DFT results

vdW-DF predicts that LaCdPTe (space group R-3m) has a hole effective mass m_h* harmonically averaged over directions of 0.931 m0.

RPA@r2SCAN gives Ge2 Mg1 O4 Zn1 (space group Pmm2, orthorhombic) an enthalpy of formation of -1.44 eV per atom.